## slab model of the monoclinic HfO2 (-111) surface (P21/c, free-standing, 6 cation layers), bare, doped with 2 Sm for Hf and 1 O vacancy per 44 Å² cell, dopants in the outermost cation layer
r2SCAN on r2SCAN+rVV10 geometries results
remark: the same calculation in r2SCAN+rVV10 missed its lab check
segregation energy from the film's middle (negative if favorable): -1.382 eV per Sm